* NbCoIr2 in Cmcm: DFT-r2SCAN (remark: metallic, and in good metals electrons carry most of the heat) Pugh's ratio B/G 1.94, longitudinal acoustic velocity 5.43 km/s, shear-wave speed c_s 3.00 km/s, mean sound velocity v_m 3.34 km/s, Debye temperature T_D 412 K, minimum lattice thermal conductivity 1.1 W/mK